We ran r2SCAN on LaNi$_{2}$GaN (#63) and found that its Ni–N nearest-neighbor distance is 1.89 angstrom, its Ni–Ga nearest-neighbor distance is 2.43 angstrom and its La–N nearest-neighbor distance is 2.60 angstrom.
When LaAs$_{2}$ (lanthanum diarsenide) (#141) is calculated with r2SCAN, the d$_{NN}$(As–As) is 2.51 angstrom and the La–As nearest-neighbor distance is 3.08 angstrom.
When Tl$_{3}$Sr$_{2}$PaS$_{6}$ (#12) is calculated with r²SCAN+rVV10, the Pa–S nearest-neighbor distance is 2.65 angstrom, the Sr–S nearest-neighbor distance is 2.96 angstrom and the Tl–S nearest-neighbor distance is 3.14 angstrom.
When NbRh$_{5}$In$_{4}$ (#123) is calculated with r2SCAN, the Nb–Rh nearest-neighbor distance is 2.76 angstrom and the Rh–In nearest-neighbor distance is 2.77 angstrom.
We ran r2SCAN on Y$_{3}$ScMg$_{12}$ (#123) and found that its d$_{NN}$(Mg–Mg) is 3.12 angstrom, its Sc–Mg nearest-neighbor distance is 3.12 angstrom and its Y–Mg nearest-neighbor distance is 3.25 angstrom.
We ran r²SCAN+U on Cu4O(PO4)2 (Pnma) and found that its P–O nearest-neighbor distance is 1.50 angstrom and its Cu–O nearest-neighbor distance is 1.85 angstrom.
When PdCrO$_{4}$ (#109) is calculated with r2SCAN, the Cr–O nearest-neighbor distance is 1.90 angstrom and the Pd–O nearest-neighbor distance is 1.96 angstrom.
When Sr$_{2}$Eu(AsO$_{4}$)$_{2}$ (#166) is calculated with r2SCAN, the As–O nearest-neighbor distance is 1.68 angstrom, the Sr–O nearest-neighbor distance is 2.39 angstrom and the Eu–O nearest-neighbor distance is 2.60 angstrom.
When LaCuZnIn (#216) is calculated with r2SCAN, the Cu–In nearest-neighbor distance is 3.01 angstrom, the La–Cu nearest-neighbor distance is 3.01 angstrom and the La–Zn nearest-neighbor distance is 3.01 angstrom.
When Sc$_{3}$C$_{2}$F (#71) is calculated with r2SCAN, the Sc–C nearest-neighbor distance is 2.25 angstrom and the Sc–F nearest-neighbor distance is 2.31 angstrom.
When CsTiW$_{2}$O$_{8}$ (#12) is calculated with r²SCAN+U, the W–O nearest-neighbor distance is 1.74 angstrom, the Ti–O nearest-neighbor distance is 1.99 angstrom and the Cs–O nearest-neighbor distance is 3.23 angstrom.
We ran r2SCAN on Pd$_{3}$Be (#63) and found that its Pd–Be nearest-neighbor distance is 2.28 angstrom.
When Ba$_{2}$NpO$_{3}$N (#71) is calculated with r2SCAN, the Np–N nearest-neighbor distance is 2.12 angstrom, the Np–O nearest-neighbor distance is 2.20 angstrom and the Ba–O nearest-neighbor distance is 2.60 angstrom.
When C12H36AgBiI12N4 (P-1) is calculated with r²SCAN+rVV10, the N–H nearest-neighbor distance is 1.03 angstrom, the C–H nearest-neighbor distance is 1.09 angstrom, the C–I nearest-neighbor distance is 2.16 angstrom, the H–I nearest-neighbor distance is 2.62 angstrom, the Ag–I nearest-neighbor distance is 2.71 angstrom and the Bi–I nearest-neighbor distance is 3.08 angstrom.
When Zr$_{4}$Mo$_{2}$C$_{3}$P$_{3}$ (#15) is calculated with r2SCAN, the Mo–C nearest-neighbor distance is 2.16 angstrom, the Zr–C nearest-neighbor distance is 2.31 angstrom and the Mo–P nearest-neighbor distance is 2.58 angstrom.
We ran r²SCAN+rVV10 on C$_{17}$H$_{14}$FNO$_{3}$ (#4) and found that its C–H nearest-neighbor distance is 1.08 angstrom, its C–O nearest-neighbor distance is 1.20 angstrom, its C–N nearest-neighbor distance is 1.38 angstrom, its d$_{NN}$(C–C) is 1.39 angstrom and its C–F nearest-neighbor distance is 1.40 angstrom.